Compound	System	Theory	Remark	Result
surface-hydroxylated m-HfO2(-111) (2.3 OH_t and 2.3 OH_br per nm²)	surface O atom (bonded to 2 Hf, and to Mo of the adsorbate; 0.5 Å below the adsorbate-free surface's top heavy atom) beside intact adsorbed MoOCl4, coverage 0.76 per nm²	r2SCAN ΔSCF on r2SCAN+rVV10 geometries	its lab check passed, but had no case like this; partly dissociated, with a bond stretched by over 18%; a bond of the surface opens	O 1s core-electron binding energy (CEBE) from the adsorbate-free substrate's vacuum level on a scale anchored to one measured line 536.21 eV; ΔE_B(O 1s) relative to the substrate line 1.00 eV; initial-state part of BE(O 1s) − BE(substrate O 1s) 1.45 eV; screening component of the substrate-referenced oxygen 1s binding-energy shift -0.45 eV
rutile titanium dioxide	C_Ti	HSE06	-	most positive stable charge 4 e; lowest stable defect charge state 0.00 e